Simulation summary

1. an isolated pair of neutral S and Ru atoms, lowest electronic state found, relative to the separate atoms: scalar-relativistic r²SCAN (remark: not checked against measurements) interaction energy at a separation of 0.25 Å 7637.1 eV, interaction energy at a separation of 0.3 Å 5037.8 eV, interaction energy at a separation of 0.35 Å 3509.4 eV, interaction energy at a separation of 0.4 Å 2467.7 eV, interaction energy at a separation of 0.45 Å 1759.1 eV, interaction energy at a separation of 0.5 Å 1289.0 eV
2. O vacancy with added 2 F near the interface of SiO2 on Si(001) (model 2), 0.2 Å into the amorphous SiO2 from interface 1: HISS (remark: one site in one model; not checked against measurements) binding energy of 2 F relative to free atoms (positive = bound), in charge state 0 before and after 10.60 eV, binding energy (positive if bound) relative to 2 free F atoms (Fermi level at the VBM of Si) 10.60 eV, binding energy (positive if bound) relative to 2 free F atoms (Fermi level at mid-gap of Si) 10.60 eV, binding energy (positive if bound) relative to 2 free F atoms (Fermi level at the CBM of Si) 10.60 eV
3. InGaZnO$_{4}$ (amorphous), Zn atom (bonded to 4 O; 3.83 Å from the defect) at interstitial H (charge +1; as a hydroxyl; nearest metals Zn at 2.3 Å, Ga at 2.5 Å, Zn at 2.6 Å, Ga at 2.7 Å and Zn at 3.4 Å): DFT (r2SCAN) (remark: such values missed their lab check; a learned potential made the glass) C_Q (e²qQ/h) of ⁶⁷Zn 30.1 MHz, asymmetry η$_{Q}$ of the quadrupole coupling tensor 0.55
4. 1L-WS$_{2}$ on polar 1L-CuGaP$_{2}$Se$_{6}$, 2×2 on 1×1 cells, the polar layer strained to fit, the polar layer's dipole away from WS2, which lies on its side without the Cu: r²SCAN+rVV10 (remark: not checked against measurements) E$_{b}$ 16.24 meV/Å², distance from the top atomic plane of the lower layer to the bottom atomic plane of the upper layer 3.430 Å, electrostatic potential offset of the upper vacuum from the lower vacuum -0.382 V, interfacial electron transfer from the polar layer to the WS$_{2}$ layer 1.00 ×10¹² cm⁻²
5. a-InGaZnO (In:Ga:Zn = 2:3:1), O atom (bonded to 3 In; 3.62 Å from the defect) at an O vacancy (charge +2; the missing O was bonded to 1 In and 2 Ga; nearest metals In at 2.1 Å, Ga at 2.3 Å, Ga at 2.5 Å, Ga at 2.6 Å and Ga at 3.5 Å): DFT (r2SCAN) (remark: such values missed their lab check; a learned potential made the glass) electric quadrupole coupling constant C_Q of the O-17 nucleus 3.64 MHz, asymmetry η$_{Q}$ of the quadrupole coupling tensor 0.68
6. As_Ti in TiSi$_{2}$(111) (C54 phase, Si-terminated, site depth 1.8 Å), axes a < b < c, As relaxes off the site: rev-vdW-DF2 (remark: this method missed its lab check on pure metals; the clean surface is partly reconstructed; metastable, as the impurity lies lower away from the site) substitutional incorporation energy (As source: gaseous AsH$_{3}$ minus 3/2 H$_{2}$, Ti sink: crystalline Ti) 2.18 eV, segregation energy relative to the equivalent site 4.7 Å below the surface (negative if this site is favored) -1.23 eV
7. the gas-phase reaction Te(NEtMe)2 + H2O → Te(NEtMe)(OH) + HNEtMe: ωB97M(2)//PBE0-D3(BJ) (remark: not checked against measurements) heat of reaction at 298 K (ΔH, negative if exothermic) 4.2 kJ/mol
8. HCHO* → CH$_{2}$* + O* on Cu(111): r²SCAN+rVV10//rev-vdW-DF2 (remark: not checked against measurements) reaction energy with each species adsorbed separately 0.20 eV
9. YPt$_{2}$Sn [P6$_{3}$/mmc], r2SCAN structure: DFT-PBEsol ρ₀λ product along a (constant mean free path approximation) 11.9 ×10⁻¹⁶ Ω m², resistivity–mean free path product for transport along c, constant-λ approximation 25.0 ×10⁻¹⁶ Ω m², ρ$_{0λ}$ from the directionally averaged conductivity in the constant-mean-free-path approximation 14.4 ×10⁻¹⁶ Ω m²
10. hydroxylated monoclinic ZrO2(-111), with 4.5 bridging OH per nm², C atom (in C5H7O2; bonded to H and 2 C) of reacted acetylacetone (enol) (split into C5H7O2 (on Zr) and H (on O)), coverage 0.75 per nm²: PBEsol ΔSCF on r²SCAN+rVV10 geometries (remark: not checked against measurements; other products may be lower) BE(C 1s) − BE(C 1s of C bonded to H and 2 C in Hacac gas) -1.18 eV
11. detachment of acac from BH$_{2}$ in BH$_{2}$OC(CH$_{3}$)(CHC(CH$_{3}$)(O))* on Ru(10$\bar{1}$5), with both fragments remaining adsorbed, acac: acetylacetonate: harmonic transition-state theory on r²SCAN+rVV10//rev-vdW-DF2 (remark: the same calculation in rev-vdW-DF2 missed its lab check on barriers) 200 °C forward rate constant, log10(k/s⁻¹) 7.1, 300 °C forward rate constant, log10(k/s⁻¹) 8.3, 400 °C forward rate constant, log10(k/s⁻¹) 9.2, log10 of the reverse rate coefficient in s⁻¹ per surface site at 300 °C, for unit coverages of the reacting species 3.9, reactive sticking coefficient at 300 °C (log10) 0.0
12. solution-phase oxidation by HO$_{2}$⁻ of the Ge–Si linkage in Ge(SiH$_{3}$)(OH)$_{2}$–SiH$_{3}$ (a cluster mimicking SiGe, with water as solvent), 4 further explicit waters, etchant at 1 mol/L, multistep oxidation: ωB97M-V/C-PCM//B3LYP-D4 (remark: this method missed its lab check; the change with temperature is unreliable; ωB97M-V's barriers for Ge and SiGe are far above those from measured etch rates) log10 of the Eyring rate constant per bond (s⁻¹) at 80 °C and 1 M etchant 10.0
13. third transition state in the aqueous cleavage of the Si-N bond of Si(OSiH3)(NH2)2-NHSiH3 (a cluster model of silicon oxynitride) by OH⁻, 3 further explicit waters, etchant at 1 mol/L, associative path; at this point: Si-N breaks: ωB97M-V/SMD//B3LYP-D4 Si(central)–N(leaving) Wiberg index 0.20, partial charge on the central Si from IAO population analysis 1.78 e, IAO-derived partial atomic charge on the N being displaced -0.99 e
14. transition state 2 for aqueous-phase rupture of the Hf–O bond by F⁻ in a Hf(OH)$_{3}$-OHf(OH)$_{3}$ cluster representing HfO$_{2}$, no further explicit waters, etchant at 1 mol/L, a path on which the metal first binds the new group; at this point: H transfer: B3LYP-D4/C-PCM r(Hf–O_leaving) 2.120 Å, magnitude of the unstable-mode frequency 1299 cm^-1
15. amorphous Ga-Zn oxide (Ga:Zn = 1:5), Zn atom (bonded to 4 O at 1.94 to 2.06 Å), defect-free, quenched sample 2: DFT (r2SCAN) (remark: such values missed their lab check; a learned potential made the glass) C_Q (e²qQ/h) of ⁶⁷Zn 28.8 MHz, asymmetry η$_{Q}$ of the quadrupole coupling tensor 0.33
16. a-InGaZnO (In:Ga:Zn = 2:1:1), O atom (bonded to 2 In and 1 Ga at 1.87 to 2.14 Å), defect-free, quenched sample 7: HSE06 on r²SCAN geometries (remark: such values missed their lab check; a learned potential made the glass) electric quadrupole coupling constant C_Q of the O-17 nucleus 6.21 MHz